Computed values

Calculations on Ir(EtCp)(cod) adsorbed on Ir(111) precovered with 5.0 O per nm² (1.61 nm² cell, cod: 1,5-cyclooctadiene) with RPBE//rev-vdW-DF2 (remark: the same calculation in rev-vdW-DF2 missed its lab check on clean surfaces) yield an adsorption energy E_ads (negative = bound) of 0.09 eV and an E_ads − E_ads(clean surface), positive if weaker of -0.16 eV.